Computed values

Crystal & Space group & Case & Method & Remark & Result \\
\hline
AgAsS2 & R-3 & (4-1-32) surface & r²SCAN+rVV10 & - & surface energy σ 0.44 J/m² \\
orthorhombic Ba-Pd-Bi compound Ba₃Pd₂Bi₇ & Cmmm, orthorhombic & - & r²SCAN+rVV10 & - & net magnetic moment μ 0.00 Bohr magnetons per atom \\
CuAu I & - & (101) face & r2SCAN meta-GGA & on (101), O next to Cu, H to Au and Cu & r2SCAN final-state (FS) energy of H₂O split into neighbouring adsorbates 0.53 eV \\
trigonal yttrium scandium nitride (YSc₂N₃) & P3̄m1, trigonal & - & derived from HSE06, and from the study of doping limits (r²SCAN, against HSE06's band edges) & - & separation of the n-type and p-type Fermi-level pinning energies 3.00 eV \\
orthorhombic Cu₃NbSe₂S₂ & Cmm2, orthorhombic & (001) face & r2SCAN meta-GGA & - & surface energy σ 0.48 J/m² \\
tetragonal calcium chromium carbide (CaCr₄C₄) & I4/m, tetragonal & - & r²SCAN+rVV10 & - & calculated VBM–CBM gap 0.00 eV \\
triclinic Ag₈PbCd₃Zn₁₂Ga₈S₃₂ & P1, triclinic & - & HSEsol & - & calculated VBM–CBM gap 2.15 eV \\
rhombohedral zirconium titanium nitride (Zr₃TiN₄) & R3̄m, rhombohedral & - & r2SCAN meta-GGA & - & B_0 266 GPa \\
orthorhombic Y-Pt-Au compound YPt₂Au₃ & Imm2, orthorhombic & - & r2SCAN meta-GGA & - & atomic volume 18.6 Å³ per atom \\
LaSbO & P21/m & - & HSE06 hybrid DFT & - & calculated VBM–CBM gap 0.00 eV \\
rhombohedral zinc beryllium telluride (ZnBe₃Te₄) & R3m, rhombohedral & - & r2SCAN meta-GGA & - & r2SCAN electronic dielectric constant 7.11 \\
cubic Zr₄BN₃ & Pm3̄m, cubic & spin polarization neglected & r2SCAN meta-GGA & - & formation enthalpy -1.67 eV atom⁻¹ \\